Simulation summary

We ran r²SCAN+D4 on a lutetium dopant on a barium site (LuBa) in triclinic BaCuO7P2 (P-1, #2) (1 out of 4) and found that its net spin magnetization integrated over the cell is 3 μB and its largest local magnetic moment (spin contribution) is 0.651 μB. We ran r2SCAN on Au substituting for Mg in MgZn3S4 (I-42m) (1 in 4) (remark: doubtful) and found that its net spin magnetization integrated over the cell is 0.329 μB and its largest local magnetic moment (spin contribution) is 0.089 μB. When a neutral missing gallium atom (VGa) (site 2 of 4) in trigonal Al2AsGa4P5 (P3m1, #156) (36-atom host supercell) is calculated with LDA (remark: doubtful: the moment doesn't fit the electron count, so bands are partly filled on this k-mesh), the net spin magnetization integrated over the cell is 0.891 μB and the largest local magnetic moment (spin contribution) is 0.194 μB. When neutral hydrogen at an interstitial site (H(i)) in 2H-Se2V (24-atom host supercell) is calculated with N12 (remark: doubtful: the moment doesn't fit the electron count, so bands are partly filled on this k-mesh), the net spin magnetization integrated over the cell is 3.521 μB and the largest local magnetic moment (spin contribution) is 0.725 μB. When a manganese dopant on a mercury site (MnHg) in cinnabar-type HgSe (P3221, #154) (1 out of 12) is calculated with SCAN+rVV10, the net spin magnetization integrated over the cell is 5.002 μB and the largest local magnetic moment (spin contribution) is 4.393 μB. We ran WC on a lead dopant on a bismuth site (PbBi) in monoclinic Bi2O10Se3 (C2/c, #15) (1 out of 4) and found that its net spin magnetization integrated over the cell is 0.999 μB and its largest local magnetic moment (spin contribution) is 0.184 μB. We ran LDA on a bismuth dopant on a selenium site (BiSe) in tetragonal Al2AsCuSe2 (I-4m2, #119) (1 out of 10) and found that its net spin magnetization integrated over the cell is 0.991 μB and its largest local magnetic moment (spin contribution) is 0.400 μB. We ran PBEsol on a neutral missing gallium atom (VGa) (site 5 of 8) in rhombohedral AsGa4P3 (R3m, #160) (48-atom host supercell) (remark: doubtful) and found that its net spin magnetization integrated over the cell is 0.117 μB and its largest local magnetic moment (spin contribution) is 0.020 μB. We ran EV93 on neutral lithium at an interstitial site (Li(i)) in tetragonal Ba3ClInS4 (I4/mcm, #140) (36-atom host supercell) and found that its net spin magnetization integrated over the cell is 0.999 μB and its largest local magnetic moment (spin contribution) is 0.213 μB. When a chromium dopant on a tantalum site (CrTa) in thoreaulite (O6SnTa2) (1 out of 8) is calculated with r2SCAN, the net spin magnetization integrated over the cell is 1 μB. We ran r2SCAN on a neutral nitrogen self-interstitial (N(i)) in trigonal InN6Sc2Y3 (P-3m1, #164) (36-atom host supercell) and found that its net spin magnetization integrated over the cell is 1 μB and its largest local magnetic moment (spin contribution) is 0.166 μB. We ran r²SCAN+rVV10 on a neutral missing cadmium atom (VCd) (site 3 of 3) in monoclinic Cd3Ga2GeO8 (Cm, #8) (28-atom host supercell) and found that its net spin magnetization integrated over the cell is 2 μB and its largest local magnetic moment (spin contribution) is 0.599 μB. When a neutral missing oxygen atom (VO) (next to 3 Mg and 1 Ti) in inverse spinel Mg2O4Ti (Imma, #74) (28-atom host supercell) is calculated with r2SCAN, the net spin magnetization integrated over the cell is 2 μB and the largest local magnetic moment (spin contribution) is 0.331 μB. When a selenium dopant on a chlorine site (SeCl) in a sheet of AsCaClZn (1 out of 8) is calculated with LDA (remark: doubtful), the net spin magnetization integrated over the cell is 0.000 μB and the largest local magnetic moment (spin contribution) is 0.000 μB. When a neutral Zn-on-Ni antisite (next to 10 Ni and 2 Zn) in Ni7Zn (Fm-3m) (32-atom cell) is calculated with HISS (remark: doubtful: the cells may be in different spin or electronic states, so their differences needn't come from the stated change), the net spin magnetization integrated over the cell is 19.82 μB and the largest local magnetic moment (spin contribution) is 0.999 μB. We ran LDA on a neutral missing copper atom (VCu) in trigonal Ca3Cu2Mg2P4 (P-3m1, #164) (33-atom host supercell) (remark: doubtful) and found that its net spin magnetization integrated over the cell is 0.009 μB and its largest local magnetic moment (spin contribution) is 0.001 μB.